Computed values

* Mg(AsF6)2 (space group P-1): r²SCAN+rVV10 and r²SCAN frequency of the most intense IR-active phonon 621 cm⁻¹, maximum IR mode intensity 485 km/mol, infrared intensity sum 3418 km/mol, wavenumber of the highest-lying longitudinal polar phonon 794 cm⁻¹
* AuGeS (space group Pmn2_1): DFT (r2SCAN) phonon contribution to the Helmholtz free energy (T = 50 K) 28 meV atom⁻¹, phonon contribution to the Helmholtz free energy (T = 100 K) 23 meV atom⁻¹, phonon contribution to the Helmholtz free energy (T = 200 K) 2 meV atom⁻¹, phonon contribution to the Helmholtz free energy (T = 298 K) -31 meV atom⁻¹, phonon contribution to the Helmholtz free energy (T = 600 K) -175 meV atom⁻¹, phonon contribution to the Helmholtz free energy (T = 1000 K) -424 meV atom⁻¹
* Sr3Al2WO9 (space group P-3m1): DFT (r2SCAN) optical permittivity ε_opt 4.18, ionic dielectric constant ε_ion 18.0, refr. index 2.04, birefringence 0.003, below-gap reflectance 0.118, optical polarizability 20.9 Å³ per formula unit
* GaMo4Te4Se4 (space group F-43m): DFT (r2SCAN) shortest Mo–Se bond length 2.48 angstrom, shortest Ga–Te bond length 2.55 angstrom